With r²SCAN, from the optical spectrum, we obtain for Pt4Sn6Sb3Te3 (R3, No. 146) (wavelength: 633, thickness: 10) a Drude plasma frequency of 1.79 eV.

With r²SCAN+rVV10, from the optical spectrum, we obtain for NbPb7S2 (P-6m2, No. 187) (wavelength: 633, thickness: 10) a Drude plasma frequency of 6.17 eV.